First-principles data

Q: What does PBE+D3(BJ) give for InGaSe2 (R3m) (remark: without LO-TO splitting)?
A: The highest zone-center phonon is 268 cm⁻¹.